* TlInCr2O8·2H2O [C2/m]: DFT (r2SCAN) electron density-of-states effective mass 14 m0, effective density of states in the conduction band at 300 K 1.3e+21 cm⁻³, energy separation to the next conduction band 0.00 eV, hole effective mass mp* 2.3 m0, valence band DOS mass 3.7 m0, VB effective density of states at 300 K 1.8e+20 cm⁻³
* monoclinic BaAgAuSnSe4 [C2, monoclinic]: r2SCAN+rVV10 electron density-of-states effective mass 0.38 m0, effective density of states in the conduction band at 300 K 5.9e+18 cm⁻³, energy separation to the next conduction band 1.40 eV, hole effective mass mp* 0.38 m0, valence band DOS mass 0.43 m0, VB effective density of states at 300 K 7e+18 cm⁻³
* Ba5Ga4Te4S7 [Imm2]: r2SCAN+rVV10 electron density-of-states effective mass 0.37 m0, effective density of states in the conduction band at 300 K 5.6e+18 cm⁻³, energy separation to the next conduction band 0.16 eV, hole effective mass mp* 1.2 m0, valence band DOS mass 1.6 m0, VB effective density of states at 300 K 5e+19 cm⁻³
* rhombohedral V2Mo2O11 [R-3m, rhombohedral]: r2SCAN+rVV10 electron density-of-states effective mass 1.4 m0, effective density of states in the conduction band at 300 K 4.2e+19 cm⁻³, energy separation to the next conduction band 0.00 eV, hole effective mass mp* 3.1 m0, valence band DOS mass 5.4 m0, VB effective density of states at 300 K 3.2e+20 cm⁻³
* tetragonal RbAg2AsS4 [I-42m, tetragonal]: r2SCAN+rVV10 electron density-of-states effective mass 0.26 m0, effective density of states in the conduction band at 300 K 3.4e+18 cm⁻³, energy separation to the next conduction band 1.94 eV, hole effective mass mp* 0.62 m0, valence band DOS mass 0.61 m0, VB effective density of states at 300 K 1.2e+19 cm⁻³
* monoclinic K3NaCu2P2 [Pm, monoclinic]: DFT (r2SCAN) electron density-of-states effective mass 0.52 m0, effective density of states in the conduction band at 300 K 9.5e+18 cm⁻³, energy separation to the next conduction band 0.42 eV, hole effective mass mp* 2.2 m0, valence band DOS mass 2.2 m0, VB effective density of states at 300 K 8.2e+19 cm⁻³
* KCuThSe3 [Cmcm]: r2SCAN+rVV10 electron density-of-states effective mass 1.0 m0, effective density of states in the conduction band at 300 K 2.5e+19 cm⁻³, energy separation to the next conduction band 0.13 eV, hole effective mass mp* 1.2 m0, valence band DOS mass 2.1 m0, VB effective density of states at 300 K 7.5e+19 cm⁻³
* monoclinic Ac3Al2TiO9 [C2/m, monoclinic]: r2SCAN+U electron density-of-states effective mass 2.1 m0, effective density of states in the conduction band at 300 K 7.6e+19 cm⁻³, separation between the lowest conduction band and the next one of the same spin 0.09 eV, hole effective mass mp* 15 m0, valence band DOS mass 7.4 m0, VB effective density of states at 300 K 5e+20 cm⁻³
* monoclinic Li3Mg2RuO6 [C2/m, monoclinic]: DFT (r2SCAN) electron density-of-states effective mass 11 m0, effective density of states in the conduction band at 300 K 9.5e+20 cm⁻³, separation between the lowest conduction band and the next one of the same spin 0.01 eV, hole effective mass mp* 3.2 m0, valence band DOS mass 3.4 m0, VB effective density of states at 300 K 1.6e+20 cm⁻³
* monoclinic CsBiGeTe3 [P21/m, monoclinic]: r2SCAN+rVV10 electron density-of-states effective mass 0.81 m0, effective density of states in the conduction band at 300 K 1.8e+19 cm⁻³, energy separation to the next conduction band 0.43 eV, hole effective mass mp* 0.55 m0, valence band DOS mass 1.6 m0, VB effective density of states at 300 K 4.9e+19 cm⁻³
* monoclinic Cs3RbTc2O8 [C2/m, monoclinic]: DFT (r2SCAN) electron density-of-states effective mass 1.9 m0, effective density of states in the conduction band at 300 K 6.5e+19 cm⁻³, separation between the lowest conduction band and the next one of the same spin 0.04 eV, energy separation to the opposite-spin conduction band minimum 0.40 eV, hole effective mass mp* 10 m0, valence band DOS mass 5.8 m0
* Cs3Tl2InCl6 [C2/m]: r2SCAN+rVV10 electron density-of-states effective mass 0.51 m0, effective density of states in the conduction band at 300 K 9.1e+18 cm⁻³, energy separation to the next conduction band 1.28 eV, hole effective mass mp* 7.7 m0, valence band DOS mass 9.6 m0, VB effective density of states at 300 K 7.4e+20 cm⁻³
* orthorhombic LiDyO2 [Pnma, orthorhombic]: DFT (r2SCAN) electron density-of-states effective mass 1.3 m0, effective density of states in the conduction band at 300 K 3.8e+19 cm⁻³, energy separation to the next conduction band 0.00 eV, hole effective mass mp* 3.9 m0, valence band DOS mass 8.2 m0, VB effective density of states at 300 K 5.9e+20 cm⁻³
* orthorhombic NaHgOsO4 [Cmcm, orthorhombic]: r2SCAN+rVV10 electron density-of-states effective mass 3.3 m0, effective density of states in the conduction band at 300 K 1.5e+20 cm⁻³, separation between the lowest conduction band and the next one of the same spin 0.03 eV, hole effective mass mp* 29 m0, valence band DOS mass 15 m0, VB effective density of states at 300 K 1.5e+21 cm⁻³
* orthorhombic Li4GeSe4 [Cmcm, orthorhombic]: DFT (r2SCAN) electron density-of-states effective mass 1.1 m0, effective density of states in the conduction band at 300 K 2.9e+19 cm⁻³, energy separation to the next conduction band 0.82 eV, hole effective mass mp* 1.3 m0, valence band DOS mass 1.7 m0, VB effective density of states at 300 K 5.5e+19 cm⁻³
* triclinic C8H11ClN4S [P-1, triclinic]: r2SCAN+rVV10 electron density-of-states effective mass 11 m0, effective density of states in the conduction band at 300 K 8.9e+20 cm⁻³, energy separation to the next conduction band 0.01 eV, hole effective mass mp* 2.8 m0, valence band DOS mass 2.6 m0, VB effective density of states at 300 K 1.1e+20 cm⁻³
* half-Heusler VCoSn: DFT (r2SCAN) electron density-of-states effective mass 1.4 m0, effective density of states in the conduction band at 300 K 4.2e+19 cm⁻³, energy separation to the next conduction band 0.12 eV, hole effective mass mp* 1.6 m0, valence band DOS mass 6.9 m0, VB effective density of states at 300 K 4.5e+20 cm⁻³
* triclinic C8H9NOS [P-1, triclinic]: r2SCAN+rVV10 electron density-of-states effective mass 11 m0, effective density of states in the conduction band at 300 K 9.6e+20 cm⁻³, energy separation to the next conduction band 0.07 eV, hole effective mass mp* 4.1 m0, valence band DOS mass 6.3 m0, VB effective density of states at 300 K 3.9e+20 cm⁻³
* monoclinic Cu2MgV2O8 [P21/c, monoclinic]: DFT (r2SCAN) electron density-of-states effective mass 14 m0, effective density of states in the conduction band at 300 K 1.3e+21 cm⁻³, separation between the lowest conduction band and the next one of the same spin 0.00 eV, hole effective mass mp* 10 m0, valence band DOS mass 6.6 m0, VB effective density of states at 300 K 4.2e+20 cm⁻³
* tetragonal RaSeS2 [P-421m, tetragonal]: r2SCAN+rVV10 electron density-of-states effective mass 0.78 m0, effective density of states in the conduction band at 300 K 1.7e+19 cm⁻³, energy separation to the next conduction band 0.14 eV, hole effective mass mp* 1.5 m0, valence band DOS mass 2.2 m0, VB effective density of states at 300 K 8.2e+19 cm⁻³
* monoclinic Cs2Sb4O11 [C2/m, monoclinic]: DFT (r2SCAN) electron density-of-states effective mass 0.39 m0, effective density of states in the conduction band at 300 K 6e+18 cm⁻³, energy separation to the next conduction band 1.50 eV, hole effective mass mp* 18 m0, valence band DOS mass 12 m0, VB effective density of states at 300 K 1e+21 cm⁻³
* monoclinic Nb2FeRuAs2 [Pm, monoclinic]: DFT (r2SCAN) electron density-of-states effective mass 0.64 m0, effective density of states in the conduction band at 300 K 1.3e+19 cm⁻³, energy separation to the next conduction band 0.00 eV, hole effective mass mp* 0.89 m0, valence band DOS mass 1.2 m0, VB effective density of states at 300 K 3.3e+19 cm⁻³
* rhombohedral Na4In3AsS8 [R-3m, rhombohedral]: DFT (r2SCAN) electron density-of-states effective mass 0.72 m0, effective density of states in the conduction band at 300 K 1.5e+19 cm⁻³, energy separation to the next conduction band 0.00 eV, hole effective mass mp* 1.3 m0, valence band DOS mass 4.8 m0, VB effective density of states at 300 K 2.7e+20 cm⁻³
* monoclinic Rb3CuNi2F9 [C2/m, monoclinic]: r2SCAN+U electron density-of-states effective mass 4.9 m0, effective density of states in the conduction band at 300 K 2.7e+20 cm⁻³, separation between the lowest conduction band and the next one of the same spin 2.53 eV, hole effective mass mp* 33 m0, valence band DOS mass 15 m0, VB effective density of states at 300 K 1.5e+21 cm⁻³
* KPd2Se3 [R-3m]: r2SCAN+rVV10 electron density-of-states effective mass 0.67 m0, effective density of states in the conduction band at 300 K 1.4e+19 cm⁻³, energy separation to the next conduction band 0.32 eV, hole effective mass mp* 1.8 m0, valence band DOS mass 6.9 m0, VB effective density of states at 300 K 4.6e+20 cm⁻³
* monoclinic InSb3Te6 [P21/m, monoclinic]: r2SCAN+rVV10 electron density-of-states effective mass 0.26 m0, effective density of states in the conduction band at 300 K 3.4e+18 cm⁻³, energy separation to the next conduction band 0.17 eV, hole effective mass mp* 0.84 m0, valence band DOS mass 2.0 m0, VB effective density of states at 300 K 7e+19 cm⁻³
* orthorhombic Cu3TaSe2S2 [Cmm2, orthorhombic]: DFT (r2SCAN) electron density-of-states effective mass 2.1 m0, effective density of states in the conduction band at 300 K 7.7e+19 cm⁻³, energy separation to the next conduction band 0.46 eV, hole effective mass mp* 0.91 m0, valence band DOS mass 1.2 m0, VB effective density of states at 300 K 3.5e+19 cm⁻³
* monoclinic Ga2CrCl8 [C2/m, monoclinic]: r2SCAN+U+rVV10 electron density-of-states effective mass 16 m0, effective density of states in the conduction band at 300 K 1.5e+21 cm⁻³, separation between the lowest conduction band and the next one of the same spin 0.89 eV, hole effective mass mp* 12 m0, valence band DOS mass 7.8 m0, VB effective density of states at 300 K 5.5e+20 cm⁻³
* monoclinic CsNiAsF6 [C2, monoclinic]: r2SCAN+U electron density-of-states effective mass 12 m0, effective density of states in the conduction band at 300 K 9.9e+20 cm⁻³, separation between the lowest conduction band and the next one of the same spin 0.35 eV, energy separation to the opposite-spin conduction band minimum 0.84 eV, hole effective mass mp* 9.5 m0, valence band DOS mass 7.4 m0
* monoclinic CrGe2Br6 [C2/m, monoclinic]: r2SCAN+U+rVV10 electron density-of-states effective mass 1.9 m0, effective density of states in the conduction band at 300 K 6.8e+19 cm⁻³, separation between the lowest conduction band and the next one of the same spin 0.82 eV, energy separation to the opposite-spin conduction band minimum 0.71 eV, hole effective mass mp* 3.2 m0, valence band DOS mass 3.5 m0
* MgScMoO4 [Imma]: r2SCAN+U electron density-of-states effective mass 2.6 m0, effective density of states in the conduction band at 300 K 1e+20 cm⁻³, separation between the lowest conduction band and the next one of the same spin 0.07 eV, hole effective mass mp* 3.0 m0, valence band DOS mass 5.3 m0, VB effective density of states at 300 K 3e+20 cm⁻³
* NaY(SO4)2 [P21/m]: DFT (r2SCAN) electron density-of-states effective mass 6.6 m0, effective density of states in the conduction band at 300 K 4.3e+20 cm⁻³, energy separation to the next conduction band 0.00 eV, hole effective mass mp* 5.3 m0, valence band DOS mass 10 m0, VB effective density of states at 300 K 8.4e+20 cm⁻³